Computed values

Calculations on gaseous S(OtBu)2⁺ (doublet, cation of: bis(tert-butoxo)sulfur) with ωB97X-D3(BJ) yield a shortest centre–ligand S–O bond distance of 1.521 angstrom, a longest S(center)–O(ligand) distance of 1.551 angstrom and a bond angle ∠(O–S–O) of 106 deg.